Calculated properties

r²SCAN run on TiSbTe [Immm, orthorhombic] finished: density ρ = 7.05 g/cm3, formation energy with respect to competing phases = 38 meV/atom, cohesive energy of the solid = 3.75 eV per atom, total density of states (TDOS) at EF = 0.15 per eV per atom
r²SCAN run on Ag2TiNb2O6F4 [Pc, monoclinic] finished: density ρ = 5.43 g/cm3, formation energy with respect to competing phases = 106 meV/atom, cohesive energy of the solid = 5.45 eV per atom
r²SCAN+U run on W4PoO15 [P-1, triclinic] finished: density ρ = 7.55 g/cm3
r²SCAN run on Ni8P8H [P1, triclinic], no spin finished: density ρ = 5.85 g/cm3, cohesive energy of the solid = 4.30 eV per atom, total density of states (TDOS) at EF = 0.273 per eV per atom
r²SCAN+rVV10 run on Cs2SnWN4 [Imm2] finished: density ρ = 5.05 g/cm3, cohesive energy of the solid = 4.24 eV per atom
r²SCAN run on RbPb2BiSe4 [R-3m, rhombohedral] finished: density ρ = 6.79 g/cm3, formation energy with respect to competing phases = 4 meV/atom, cohesive energy of the solid = 3.13 eV per atom
r²SCAN run on Pt3GaGe5 [Pmn21, orthorhombic] finished: density ρ = 10.62 g/cm3, formation energy with respect to competing phases = 56 meV/atom, cohesive energy of the solid = 4.70 eV per atom, total density of states (TDOS) at EF = 0.45 per eV per atom
HSE06 run on SrIr3O6 [C2/m] finished: density ρ = 8.95 g/cm3, formation energy with respect to competing phases = 59 meV/atom
r²SCAN+rVV10 run on W3SbSe5 [Pm, monoclinic] finished: density ρ = 9.34 g/cm3, formation energy with respect to competing phases = 136 meV/atom, cohesive energy of the solid = 4.99 eV per atom, total density of states (TDOS) at EF = 0.31 per eV per atom
r²SCAN run on ScHfMo3C5 [Pmn21] finished: density ρ = 8.66 g/cm3, formation energy with respect to competing phases = 6 meV/atom, cohesive energy of the solid = 7.00 eV per atom, total density of states (TDOS) at EF = 0.41 per eV per atom
r²SCAN+U run on Sr3MoO6 [R-3, rhombohedral] finished: density ρ = 4.74 g/cm3, formation energy with respect to competing phases = 27 meV/atom
r²SCAN run on Cu6TiSi2S9 [Imm2, orthorhombic] finished: density ρ = 4.02 g/cm3, formation energy with respect to competing phases = 24 meV/atom, cohesive energy of the solid = 4.21 eV per atom